DFT results

Se vacancy–F complex near the amorphous Al₂O₃/monolayer WSe₂ interface, z = 1.6 Å into the WSe₂ monolayer, with z = 0 at interface 1 by HSE06+D3(BJ) (remark: one site in one model; this method missed its lab check) -> a_iso (183W, atom with the most spin, q = -2) -7.4 MHz